Simulation summary

orthorhombic Cs4AsF3 (space group Cmcm) / r²SCAN+rVV10 / shear modulus of elasticity: 10 GPa / tensile modulus: 26 GPa
cubic Ca-Mg-Al compound Ca6Mg19Al4 (space group F-43m) / r2SCAN / shear modulus of elasticity: 25 GPa / tensile modulus: 62 GPa
AgRhP2O7 (space group P21/c) / r²SCAN+D4 / shear modulus of elasticity: 47 GPa / tensile modulus: 116 GPa
trigonal Zr11C10O2 (space group P-3m1) / r2SCAN / shear modulus of elasticity: 147 GPa / tensile modulus: 360 GPa
monoclinic tin tantalum oxide SnTaO4 (space group C2/c) / r2SCAN / shear modulus of elasticity: 75 GPa / tensile modulus: 191 GPa
triclinic copper gold silicide Cu11Au7Si2 (space group P1) / r2SCAN / shear modulus of elasticity: 28 GPa / tensile modulus: 79 GPa
trigonal zirconium molybdenum oxide ZrMo2O8 (space group P-31c) / r²SCAN+rVV10 / shear modulus of elasticity: 18 GPa / tensile modulus: 46 GPa
orthorhombic cesium gold hydride Cs2AuH2 (space group Cmce) / r²SCAN+rVV10 / shear modulus of elasticity: 2 GPa / tensile modulus: 6 GPa
NaFe2(AsO4)(SO4)2 (space group P-1) / r²SCAN+rVV10 / shear modulus of elasticity: 36 GPa / tensile modulus: 87 GPa
Y4NiTe3 (space group P2/c) / r2SCAN / shear modulus of elasticity: 30 GPa / tensile modulus: 76 GPa
cubic magnesium palladium boride Mg2Pd6B (space group Fm-3m) / r2SCAN / shear modulus of elasticity: 56 GPa / tensile modulus: 149 GPa
trigonal PbSiTeO6 (space group P312) / r2SCAN / shear modulus of elasticity: 60 GPa / tensile modulus: 155 GPa
rhombohedral potassium tantalum nitride KTaN2 (space group R-3m) / r2SCAN / shear modulus of elasticity: 98 GPa / tensile modulus: 239 GPa
tetragonal lanthanum ruthenium osmium silicide LaRuOsSi2 (space group I-4m2) / PBEsol / shear modulus of elasticity: 81 GPa / tensile modulus: 205 GPa
Hf4AsN4Te (space group P63/mmc) / r2SCAN / shear modulus of elasticity: 70 GPa / tensile modulus: 182 GPa
cubic Ta-Cr compound TaCr2 (space group Fd-3m) / r2SCAN / shear modulus of elasticity: 84 GPa / tensile modulus: 228 GPa